With DFT (r2SCAN), we obtain for interstitial Br in NiSi (Pnma) (most stable site, Br takes a site of Si and pushes that atom out, Br next to 6 Ni and 3 Si, one Si atom moved from its own site to a site of Ni, host Ni displaced off the lattice sites) a Br Bader charge of -0.39 e and a Br Bader volume of 17.3 Å3.